DFT results

amorphous In-Ga-Zn oxide (In:Ga:Zn = 2:1:3), In atom (neighbours O at 2.10, 2.15, 2.16, 2.24, 2.25 and 2.61 Å; nearest metal Zn at 3.07 Å; 4.89 Å from the defect) at an O vacancy (charge +1; the missing O was bonded to 1 In and 2 Zn; nearest metals In at 1.4 Å, Zn at 2.5 Å, Zn at 2.8 Å, In at 3.0 Å and Zn at 3.2 Å)
functional: HSE06 on r2SCAN geometries
remark: not checked against measurements; a learned potential made the glass; this method's Ga and In couplings were 30 to 70% too small in two measured radicals; the isotropic part lacks core polarization; this form is never the stable one in HSE06
isotropic part of the ¹¹⁵In hyperfine tensor: 44.1 MHz
¹¹⁵In HFCC (smallest-magnitude principal component): 43.3 MHz
¹¹⁵In hyperfine coupling tensor principal component (intermediate in magnitude): 43.4 MHz
largest-magnitude principal value of the ¹¹⁵In hyperfine tensor: 45.8 MHz

first intermediate in the aqueous oxidation of the Ge-Si bond of Ge(SiH3)F2-SiH3 (a cluster model of SiGe) by peracetic acid, 3 further explicit waters, etchant at 1 mol/L, multistep oxidation; at this point: with the bond whole
functional: ωB97M-V/SMD//B3LYP-D4
Ge-Si Wiberg bond order (bond to the leaving group): 0.34
IAO charge on the central Ge atom: 0.62 e
IAO charge on the leaving Si: 0.85 e

gaseous Mo(Me-amd), name: (N,N'-dimethylacetamidinato)molybdenum
functional: ωB97M-V//ωB97X-D3(BJ)
remark: a ground state's spin is unsure
anion relaxation energy (E_relaxed − E_neutral geometry): -0.18 eV

gaseous HNC, name: hydrogen isocyanide
functional: ωB97M-V//ωB97X-D3(BJ)
C 2s AO contribution to the ionized MO (vertical ionization): 51 %
C 2p AO contribution to the ionized MO (vertical ionization): 42 %
root-mean-square radius of the orbital emptied on vertical ionisation: 1.0 Å

amorphous InGaZnO4 quenched at 270 K/ps, In atom (neighbours O at 2.04, 2.05, 2.06 and 2.11 Å; nearest metal Zn at 3.11 Å; 4.25 Å from the defect) at an O vacancy (charge +1; the missing O was bonded to 2 In and 1 Ga; nearest metals Ga at 1.3 Å, In at 2.3 Å, In at 3.0 Å, Zn at 3.1 Å and Zn at 3.6 Å)
functional: HSE06 on r2SCAN geometries
remark: a learned potential made the glass; it may ionize in a larger cell; this form is never the stable one in HSE06
l = 0 component of the spin population in the atom's PAW augmentation sphere: 0.006 electrons
p contribution to the atom's net spin in its projector augmented-wave (PAW) sphere: 0.002 electrons
d contribution to the atomic spin moment inside the PAW sphere: 0.000 electrons

gas-phase reaction HfCl4 + Si(OH)(NH2)3 → Hf(OSi(NH2)3)Cl3 + HCl, second reactant: a molecular model of a silanol on nitride; surface modeled: silicon nitride
functional: transition-state theory with Eckart tunneling on PW6B95-D3(BJ)//ωB97X-D3(BJ)
remark: not checked against measurements; another of the model's groups binds in the highest saddle, which may lie too low; overstated, as the saddle lies below the reactants
decadic logarithm of the reaction rate constant in cm³ per molecule per second at 100 °C in the high-pressure limit: -9.7
decadic logarithm of the reaction rate constant in cm³ per molecule per second at 200 °C in the high-pressure limit: -10.7
decadic logarithm of the reaction rate constant in cm³ per molecule per second at 300 °C in the high-pressure limit: -11.6
decadic logarithm of the reaction rate constant in cm³ per molecule per second at 400 °C in the high-pressure limit: -12.2

RuAl in Pm-3m, under a constant hydrostatic tension of 2 GPa, in tension along [100], other stresses relaxed, stress and strain counted from the hydrostatic state
functional: r²SCAN
lateral strain in the [010] direction at 15% elongation: -3.9 %
lateral strain in the [010] direction at 16.4% elongation: -4.3 %
lateral strain in the [010] direction at 17.5% elongation: -4.7 %
lateral strain in the [010] direction at 18.1% elongation: -4.9 %
lateral strain in the [010] direction at 18.8% elongation: -5.2 %
lateral strain in the [010] direction at 20% elongation: -5.7 %

reaction CoCp(CO)2* → Co(cyclo[CCHCHCHCH])(CO)2* + H* on Si-terminated CoSi2(111) precovered with 16.1 Si per nm², slab cell with a surface area of 1.49 nm²
functional: RPBE//rev-vdW-DF2
remark: the barrier may be too high, as the path starts above the reactants' lowest state; the barrier may be too low, as DFT didn't follow the whole path; the reactant is unbound in this method, so this means little
energy barrier for the surface reaction from the adsorbed initial state: 0.94 eV